First-principles data

At the PBEsol+DMFT level, MnCu [P4/mmm] shows a max. long-lived d moment (PM state) of 3.545 μB and a largest instantaneous d-shell magnetic moment of 3.687 μB. According to PBEsol+DMFT, monoclinic Mo4Si3Ge [#12] has a max. long-lived d moment (PM state) of 0.146 μB, a largest instantaneous d-shell magnetic moment of 1.750 μB and a m*/m_band of 1.136. At the PBEsol+DMFT level, trigonal HfTiS3Se [#156] shows a max. long-lived d moment (PM state) of 0.025 μB and a largest instantaneous d-shell magnetic moment of 1.443 μB. At the PBEsol+DMFT level, orthorhombic Sn3NiSr [#42] shows a max. long-lived d moment (PM state) of 0.035 μB, a largest instantaneous d-shell magnetic moment of 0.935 μB and a m*/m_band of 1.072. According to PBEsol+DMFT, tetragonal Zn2PdNiAs2 [#115] (-0.75% uniaxial strain along [100]) has a max. long-lived d moment (PM state) of 0.038 μB, a largest instantaneous d-shell magnetic moment of 0.950 μB and a m*/m_band of 1.102. At the PBEsol+DMFT level, rhombohedral Fe5V3 [#155] shows a max. long-lived d moment (PM state) of 0.835 μB, a largest instantaneous d-shell magnetic moment of 1.990 μB and a m*/m_band of 2.063. At the PBEsol+DMFT level, Sr3Fe2PbO9 [P-3m1] shows a max. long-lived d moment (PM state) of 3.756 μB and a largest instantaneous d-shell magnetic moment of 3.917 μB. According to PBEsol+DMFT, monoclinic AuPdO2 [#10] has a max. long-lived d moment (PM state) of 0.041 μB, a largest instantaneous d-shell magnetic moment of 0.860 μB and a m*/m_band of 1.045. At the PBEsol+DMFT level, marcasite FeTe2 [Pnnm] (at 3 GPa) shows a max. long-lived d moment (PM state) of 0.090 μB and a largest instantaneous d-shell magnetic moment of 1.550 μB. At the PBEsol+DMFT level, Ta2AgPdAl2 [C2/m] (on the lattice of Ta2CuPdAl2) shows a max. long-lived d moment (PM state) of 0.030 μB, a largest instantaneous d-shell magnetic moment of 0.778 μB and a m*/m_band of 1.007. According to PBEsol+DMFT, Ca2VO3 [Immm] (+1.6% uniaxial strain along [010], other dimensions held) has a max. long-lived d moment (PM state) of 2.931 μB and a largest instantaneous d-shell magnetic moment of 3.001 μB. According to PBEsol+DMFT, 2H delafossite AlCuO2 (at 12 GPa) has a max. long-lived d moment (PM state) of 0.006 μB and a largest instantaneous d-shell magnetic moment of 0.376 μB.